crystal & symmetry & system & theory & DOS within ~0.4 eV of E_F [states/eV per atom] \\
\hline
TiTaRu6 & P4/mmm & neutral Ta on the Ru site (next to 8 Ru and 4 Ti), 32-atom cell & r2SCAN+SOC & 1.024 \\
YScIr & Pnma & - & PBEsol & 0.963 \\